Simulation summary

Crystal, System, Method, Remark, Result
"dried amorphous SiO2, with strained, exposed Si and 1.4 free OH per nm²", "O atom (in CHO2; bonded to C, and to Si of the surface) of reacted HCOOH (split into CHO2 (on Si) and H (on O)), coverage 0.69 per nm²", r2SCAN+rVV10, "one small patch, and a learned potential made the glass; the surface is metastable, as it has a lower form; other products may be lower", length of the O–C bond 1.34 Å; adsorbate–substrate bond distance d(O–Si) 1.68 Å; Δz above the uppermost heavy atom of the adsorbate-free surface -0.1 Å
"bare, unpassivated (001) surface of the monoclinic polymorph of HfO2", "O atom (in C5H7O2; bonded to C, and to Hf of the surface; accepting an H bond from O) of reacted acetylacetone (enol) (split into C5H7O2 (on Hf) and H (on O)), θ = 0.95 nm⁻²", r2SCAN+rVV10, "the surface is metastable, as it has a lower form; other products may be lower", length of the O–C bond 1.29 Å; adsorbate–substrate bond distance d(O–Hf) 2.14 Å; r(H···A) as hydrogen-bond acceptor from O–H 1.76 Å; Δz above the uppermost heavy atom of the adsorbate-free surface 0.8 Å